Computed values

* Hf3In4 (space group P4/mbm): r2SCAN elastic tensor component C11 160 GPa, elastic tensor component C12 38.5 GPa, elastic tensor component C13 54.3 GPa, elastic tensor component C33 171 GPa, elastic tensor component C44 30.8 GPa, elastic tensor component C66 37.8 GPa